Calculated properties

* CuAu-I-type GaSb0.5As0.5: PET-OMat-S (machine-learned potential) energy of mixing from GaAs and GaSb in the F-43m structure 26.77 meV/atom